DFT results

[DD-PBE0 on HSE06 geometries] Si2N2O [Cmc21], Al on Si's site next to N on O's site, charge 0, spin 1, about C1 symmetry, nucleus: Al with 4 N at 1.78 to 1.88 Å, part of the defect, 1.88 Å from the atom with the most spin: ²⁷Al quadrupolar coupling constant = 11.9 MHz, ∫(ρ↑ − ρ↓) dV over the atom's Voronoi cell = -0.005 electrons
[PBE0-D3(BJ)/SMD//B3LYP-D4] In–O bond cleavage in the indium silicate cluster model In(OH)2(H2O)–OSi(OH)3 by aqueous H2O2 with the reagent's O–O bond left intact, with 3 extra explicit water molecules and 1 M etchant, route where the new group first attaches to the metal (remark: this method missed its lab check; a structure keeps a stray imaginary mode; includes the metal's uptake of water; the metal may hold too few waters; forms with a further bridge, which can be much lower, were left out): ΔG(TS4) vs. separated reactants (In–O cleavage, 25 °C) = 8.4 kJ/mol